{"formula": "CsSrBiBr6", "sg": "P312, No. 149", "xc": "LDA", "remark": "doubtful: it relaxed to a cell whose proportions differ from the given one's by over 8%", "atomic volume [Å³ per atom]": 39.1}
{"formula": "BaZn2GeAl", "sg": "I4mm, No. 107", "xc": "LDA", "atomic volume [Å³ per atom]": 20.6}